First-principles data

formula & space group & case & experiment & method & result \\
\hline
TaRh$_2$ & - & film, in (001) orientation,, about 12 Å thick, with Ir for the outermost Rh & - & HSE & work function 4.14 eV \\
Ti$_4$Co$_7$Ge$_6$ & Im$\bar{3}$m, cubic & titanium-site nickel, 12.5% Ni & - & r²SCAN & density of states within about 0.4 eV of the Fermi level 0.576 states/eV per atom \\
CuMnSnSe4 & Imma & - & - & r²SCAN & density of states within about 0.4 eV of the Fermi level 0.301 states/eV per atom; spin polarisation near the Fermi level 67.33 %; largest spin moment on one atom 4.103 μB \\
Sb2S3 & P21/c & - & Sb2S3 (Pnma): smallest direct gap 1.72 eV (single crystal, optical absorption) & HISS & computed smallest direct gap 2.885 eV \\
Pb$_8$S$_5$Se$_3$ & Pm, monoclinic & neutral vacancy on the selenium sublattice (site 3 of 3), 32-atom cell & - & HSE & computed widest gap near the Fermi level 0.478 eV; computed gap between filled and empty levels 0.478 eV; net spin moment of the cell 0.000 μB; largest spin moment on one atom 0.000 μB \\
K$_2$NiO$_2$ & - & film, in (110) orientation,, about 11 Å thick & - & r²SCAN & largest spin moment on one atom 1.296 μB \\
Sr4CaO5 & I4/m & (110) surface, 11.3 Å film & - & HISS & ionization energy 4.66 eV \\
Ca$_2$Ag$_4$ZnGa$_3$ & C222, orthorhombic & - & - & r²SCAN & lattice constant a 6.052 Å; lattice constant b 6.063 Å; lattice constant c 11.14 Å \\